Calculated properties

- amorphous indium gallium oxide with an atomic In:Ga ratio of 1:1, Ga atom (neighbours O at 1.84, 1.92, 1.95 and 2.09 Å; H at 1.63 Å; nearest metal Ga at 3.02 Å; 1.63 Å from the defect) at an O vacancy holding two H (charge 0; as two H on metals; the missing O was bonded to 2 In and 1 Ga; nearest metals Ga at 1.7 Å, In at 2.2 Å, In at 2.2 Å, In at 3.6 Å and Ga at 3.7 Å): r2SCAN ΔSCF (remark: not checked against measurements; a learned potential made the glass) core-electron binding energy shift ΔCEBE of Ga 2p from the Ga mean in the defect-free film -0.22 eV
- amorphous indium gallium oxide with an atomic In:Ga ratio of 1:5, Ga atom (with a share of the trapped electrons; neighbours O at 1.86, 1.91 and 1.98 Å; nearest metal Ga at 2.38 Å; 5.47 Å from the defect) at interstitial H (charge -1; as a hydroxyl; nearest metals Ga at 2.6 Å, Ga at 2.6 Å, Ga at 2.8 Å, Ga at 2.8 Å and In at 3.0 Å): LAK ΔSCF on r2SCAN geometries (remark: not checked against measurements; a learned potential made the glass; the structure isn't a minimum in HSE06; metals trap two of the electrons, and in HSE06 such forms are almost never as stable as charge +1; includes a lasting rearrangement of the glass; without the cell's charged background, about 0.2 eV higher per unit of positive charge) core-electron binding energy shift ΔCEBE of Ga 2p from the Ga mean in the defect-free film -0.19 eV
- amorphous In-Ga-Zn oxide (In:Ga:Zn = 1:4:1), Ga atom (neighbours O at 1.84, 1.88, 1.94 and 1.94 Å; nearest metal Ga at 3.17 Å; 1.95 Å from the defect) at an O vacancy (charge +2; the missing O was bonded to 2 Ga and 2 Zn; nearest metals Ga at 2.0 Å, Zn at 2.4 Å, Ga at 2.8 Å, Zn at 2.9 Å and Zn at 3.3 Å): HSE06 ΔSCF on r2SCAN geometries (remark: not checked against measurements; a learned potential made the glass; without the cell's charged background, about 0.2 eV higher per unit of positive charge) core-electron binding energy shift ΔCEBE of Ga 2p from the Ga mean in the defect-free film 0.86 eV
- amorphous gallium zinc oxide with an atomic Ga:Zn ratio of 5:1, Ga atom (neighbours O at 1.84, 1.84 and 1.87 Å; H at 1.60 Å; nearest metal Zn at 2.97 Å; 1.6 Å from the defect) at an O vacancy holding one H (charge +1; as H on metal; the missing O was bonded to 3 Ga; nearest metals Ga at 1.9 Å, Ga at 2.0 Å, Ga at 2.3 Å, Ga at 3.4 Å and Ga at 3.4 Å): LAK ΔSCF on r2SCAN geometries (remark: not checked against measurements; a learned potential made the glass; without the cell's charged background, about 0.2 eV higher per unit of positive charge) core-electron binding energy shift ΔCEBE of Ga 2p from the Ga mean in the defect-free film 0.25 eV
- amorphous Ga2O3, Ga atom (neighbours O at 1.82, 1.84 and 1.87 Å; H at 1.53 Å; nearest metal Ga at 3.05 Å; 1.53 Å from the defect) at an O vacancy holding one H (charge -1; as H on metal; the missing O was bonded to 3 Ga; nearest metals Ga at 1.9 Å, Ga at 1.9 Å, Ga at 2.0 Å, Ga at 2.6 Å and Ga at 3.2 Å): r2SCAN ΔSCF (remark: not checked against measurements; a learned potential made the glass; metals trap two of the electrons; without the cell's charged background, about 0.2 eV higher per unit of positive charge) core-electron binding energy shift ΔCEBE of Ga 2p from the Ga mean in the defect-free film 0.02 eV